DFT results

Within DFT-r2SCAN, BaCuSi in P4/nmm is found to have a lattice constant a of 4.186 Å and a c-axis length of 9.817 Å.
Within DFT-HSE06, Mo2C in P-31m is found to have a density of electronic states g(E) within roughly 0.4 eV on either side of the Fermi level of 0.542 states/eV per atom.